Calculated properties

- Ni2Pt3Co [No. 12], (100) surface, d_slab = 19.4 Å: r²SCAN magnetic moment 0.8 μ_B/atom
- NiPd5 [No. 123], (101) surface, d_slab = 5.3 Å: HSE (remark: doubtful: it includes the strain energy of another functional's geometry) surface formation energy 1.6 J/m²
- cubic SnO2 [No. 205], Be-for-Sn substitution (BeSn), 1 of 16 replaced: r²SCAN ΔE_sub 3.8 eV
- MoHfO4 [No. 65]: HSE magnetic moment 0.3 μ_B/atom